First-principles data

According to r2SCAN+rVV10, a top Si atom (originally bonded to 4 O) carrying 2 SCH3 (the surface has 2 H on its O atoms) on amorphous SiO2 with 1.4 free OH per nm² (1.45 nm² cell) (remark: a state may be metastable; another Si also takes a fifth neighbour, which the equation doesn't show; one patch of a glass that a learned potential made; the site is in a strained three-membered ring; the surface is metastable, as it has a lower form) has a Bader charge on Si of 3.08 e, a Q_Bader(ligands, total) of -1.36 e, a displacement of the Si atom toward the vacuum of 1.00 Å, a shortest bond distance from the Si atom to the surface of 1.63 Å and a number of surface atoms still bonded to the Si atom of 1.